First-principles data

According to r²SCAN+rVV10, a neutral Sc(i) center in Mn2Sc2CSi2 (I4/mmm) (supercell size: 35 atoms) (remark: doubtful) has a total spin magnetic moment of the cell of 9.952 Bohr magnetons.
At the HSE06 level, a Pb(Si) center (site 2 of 2) in ordered Sn0.25Si0.25Ge0.5 (C222) (8.33% Pb doping) shows a unit-cell edge length a of 5.865 Å, a cell length b of 17.50 Å, a c-axis lattice parameter of 5.863 Å, an average nearest-neighbor distance at the 4-coordinate dopant site of 2.655 Å and a volume change per atom of 1.595 %.
At the LDA level, a neutral Mo(Te) center in MoNbSe2Te2 (P-6m2) (24-atom cell, chemical potentials of the pure elements) (remark: doubtful: it includes the strain energy of another functional's geometry) shows a formation energy E_f of 3.97 eV.
At the HSE06 level, Ir6WTa (P4/mmm) shows a DOS near EF (about ±0.4 eV) of 0.336 states/eV per atom.
According to r²SCAN+SOC, an As(Sn) center in Sn6Cu5Au (R-3) (1/12 substitution) (remark: doubtful: it includes the strain energy of another functional's geometry) has a substitution energy of 0.25 eV.
According to PBEsol+U, the (11-20) face of MnSrF6 (R-3m) (10.7 Å thick layer) has an electron affinity of 6.31 eV.
According to rVV10, a Ga(Hf) center in hafnium trisulfide (P2_1/m) (1/8 substitution) has a substitution energy of 4.60 eV.
At the sX-LDA level, ordered ZnS0.6Se0.4 (Imm2) shows a calculated minimum direct energy gap of 2.639 eV.
At the M06 level, a Cd(Zn) center (site 4 of 4) in Zn4Hg3Te7 (Cm) (1/12 substitution) shows a calculated max. energy gap near EF of 1.459 eV and a calculated electronic gap between occupied and empty levels of 1.459 eV.
At the MACE-MPA-0 (machine-learned potential) level, In2IrO6 (P4_2/mnm) (remark: without LO-TO splitting) shows a highest optical phonon frequency at Γ of 682 cm⁻¹.
According to r2SCAN, a neutral N(i) center in Zn4MgSr2Si3 (P-4m2) (supercell size: 30 atoms) has a displacement d_max of the most displaced host atom of 0.598 Å.
According to r²SCAN+rVV10, a neutral Va(Te) center (site 6 of 8) in VMo2WTe8 (P3m1) (supercell size: 36 atoms) has an average outward relaxation of the first-neighbor shell around the defect of 0.483 Å and a displacement d_max of the most displaced host atom of 1.700 Å.
According to HSE06, the (110) face of Al2CS (I-42d) (7.1 Å thick layer) has a calculated bandgap energy of 2.34 eV.
According to r²SCAN+D3(BJ)-ATM, the (010) face of Ti2Ga2O7 (P2_1/c) (14.7 Å thick layer) has a γ_surf of 1.19 J m⁻².
According to rVV10, a free-standing 2D crystal of Nb2CSTe (P3m1) (1-layer slab) has a formation energy of -0.67 eV/atom.
According to HSE06, the (100) face of SnPtRuSc (I-4m2) (4.3 Å thick layer) has a calculated bandgap energy of 0.00 eV.
According to LDA, the (11-20) surface of CdIn4Sb4S (R3m) (6.8 Å film) has an electron affinity of 4.48 eV.
At the r2SCAN level, Ca4Cu6AlInSn8 (I-42m) shows a formation energy of -0.33 eV/atom.
At the PET-OMat-S (machine-learned potential) level, a neutral Cr vacancy (site 3 of 3) in CrHfCN (P3m1) (48-atom cell, from the pure elements) shows a formation energy E_f of 3.10 eV.
At the HISS level, the (110) face of Ag5HfMg4 (P4/mmm) (9.0 Å thick layer) shows a DOS near EF (about ±0.2 eV) of 0.477 states/eV per atom.
According to r2SCAN, a neutral v(La) center in Y5La3S8 (R-3m) (32-atom cell, chemical potentials of the pure elements) has a formation energy E_f of 1.60 eV.
According to r2SCAN, a P(Se) center (site 1 of 3) in ordered Cd0.5Hg0.5Se0.5Te0.5 (P3m1) (1/9 substitution) has a unit-cell edge length a of 4.478 Å, a c-axis lattice parameter of 21.99 Å, an average nearest-neighbor distance at the 4-coordinate dopant site of 2.486 Å and a volume change per atom of -1.254 %.
At the HSE12s+SOC level, the (100) face of Ag3Pt (I4/mmm) (4.0 Å thick layer) shows a vacuum work function of 4.46 eV.
According to MACE-MPA-0 (machine-learned potential), ZrCaN2 (Imma) has an atomic volume of 13.3 Å³/atom.
At the HSE06 level, a Cl(S) center in a sheet of YSI (1/12 substitution) (remark: doubtful: it includes the strain energy of another functional's geometry) shows a substitution energy of 1.35 eV.
According to PBEsol+D3, the (010) surface of Li2O (Pnma) (9.3 Å film) (remark: doubtful: it includes the strain energy of another functional's geometry) has a γ_surf of 1.40 J m⁻².
At the PBEsol level, a neutral v(Si) center in CaSrSi (F-43m) (supercell size: 24 atoms) (remark: doubtful) shows a total spin magnetic moment of the cell of 0.500 Bohr magnetons and a largest local spin magnetic moment μ_spin of 0.013 Bohr magnetons.
At the EAM (force field) level, the (001) face of AlAg3 (C2/c) (4.7 Å thick layer) shows a γ_surf of 0.95 J m⁻².
According to HSE06, the (100) face of IrTaSr (P4/nmm) (11.3 Å thick layer) has a vacuum work function of 3.18 eV.
At the r²SCAN+rVV10 level, NiNb2S6 (C2/m) shows a DOS near EF (about ±0.2 eV) of 0.157 states/eV per atom.
According to AM05, a neutral v(O) center in BiRu2O6 (P-31m) (supercell size: 27 atoms) has a DOS near EF (about ±0.4 eV) of 0.707 states/eV per atom.
At the r²SCAN+D3(BJ) level, In substituting for Ti in TiSe2 (C2/m) (1 in 12) shows a unit-cell edge length a of 6.162 Å, a cell length b of 3.558 Å, a c-axis lattice parameter of 6.579 Å, an average nearest-neighbor distance at the 6-coordinate dopant site of 2.716 Å and a volume change per atom of 1.499 %.